{"compound": "AuIn3", "space_group": "P42/mnm", "method": "SevenNet-0 (machine-learned potential)", "second-order elastic constant C44 [GPa]": 2.83, "Poisson's ratio (Voigt–Reuss–Hill average)": 0.450, "polycrystalline longitudinal elastic wave velocity vl [km/s]": 2.283, "transverse sound velocity vt of the polycrystalline aggregate [km/s]": 0.689, "Debye temperature from elastic wave velocities [K]": 77.88}
{"compound": "YSc2N3", "space_group": "Immm", "method": "PBE", "Voigt–Reuss–Hill shear modulus [GPa]": 136.1, "VRH Young's modulus [GPa]": 326.4}